DFT results

When WMoTe₄ (space group P6̄m2) (at 600 K) is calculated with r2SCAN+rVV10, the third- to second-order force ratio F3/F2 in percent at classical thermal displacements is 19, the % of heat-carrying phonon scattering from 4ph processes is 7 and the tunnelling contribution as a percentage of thermal conductivity is 0.00.

When FeInVF₆ (space group C2) is calculated with r2SCAN+U (remark: has imaginary modes), the largest imaginary phonon frequency is -145 cm⁻¹, the frequency of the highest phonon mode is 572 cm⁻¹ and the maximum longitudinal phonon frequency at the Gamma point is 572 cm⁻¹.